First-principles data

| compound | symmetry | theory | shear modulus [GPa] | Young's modulus [GPa] |
|---|---|---|---|---|
| ordered Ba1.5Sr0.5C3 | No. 4 | r2SCAN+rVV10 | 17 | 45 |
| Sn2GeI6 | Fddd | r2SCAN+rVV10 | 7 | 19 |
| Ba2BeS2F2 | No. 72 | r2SCAN+rVV10 | 26 | 65 |
| Ca11CuCo8Ge12O48 | No. 5 | r2SCAN+U | 81 | 205 |
| TbSiSe3 | R-3 | r2SCAN | 13 | 31 |
| Pt6PbSn | Fm-3m | r2SCAN | 55 | 151 |
| Th3Tl5 intermetallic | No. 63 | r2SCAN+rVV10 | 32 | 84 |
| trizinc divanadate | No. 14 | r2SCAN+U | 27 | 70 |
| calcium magnesium fluoride (Ca3Mg5F16) | No. 14 | r2SCAN+rVV10 | 46 | 113 |
| chalcopyrite copper aluminium ditelluride | - | r2SCAN+rVV10 | 27 | 70 |
| MgBe3Po2Te2 | No. 25 | r2SCAN+rVV10 | 26 | 68 |
| CuPt-ordered GaSb0.5As0.5 | No. 160 | r2SCAN+rVV10 | 39 | 97 |
| cesium nickel platinum arsenide (Cs4NiPtAs4) | No. 58 | r2SCAN | 10 | 25 |
| ordered W0.5Mo0.5O3 | No. 14 | r2SCAN | 47 | 99 |
| BaGa2Te4 | Fddd | r2SCAN+rVV10 | 15 | 38 |
| silver niobium molybdenum sulfide (AgNbMoS4) | No. 63 | r2SCAN+rVV10 | 32 | 85 |
| Ta4SbS | No. 51 | r2SCAN | 25 | 64 |
| Na14Li intermetallic | No. 87 | r2SCAN | 3 | 8 |
| Li4Mg5Ta2O12 | C2 | r2SCAN | 89 | 217 |
| Ga3AsS3 | No. 31 | r2SCAN+rVV10 | 33 | 81 |
| YFe4Pt2 | P42/mnm | r2SCAN | 47 | 127 |
| vanadium cobalt boride (VCoB) | No. 62 | PBEsol | 155 | 395 |
| HfMoSi | Pnma | r2SCAN | 113 | 286 |
| barium zinc oxide (BaZn2O3) | No. 71 | r2SCAN | 56 | 146 |
| Cs3Ta18W12Sn2Sb4 | C2/m | r2SCAN+rVV10 | 31 | 81 |
| aluminium trifluoride | No. 221 | r2SCAN | 84 | 210 |
| Zn3AsTe2 | No. 36 | r2SCAN+rVV10 | 15 | 40 |
| TmCu4Cd | F-43m | r2SCAN | 57 | 147 |
| Zr36Ni11SnN12 | Pmm2 | r2SCAN | 83 | 212 |
| ordered SnTe0.25S0.75 | No. 6 | r2SCAN+rVV10 | 20 | 50 |
| ordered Mg0.75Zn0.25Se | No. 215 | r2SCAN+rVV10 | 19 | 52 |
| SrAl2C2 | I4/mmm | r2SCAN | 51 | 131 |